Crystal & Functional & Remark & Formation energy per atom [eV per atom] \\
\hline
wurtzite-stannite Cu$_2$CdGeSe$_4$ & PBEsol+D3(BJ) & doubtful: it includes the strain energy of another functional's geometry & -0.22 \\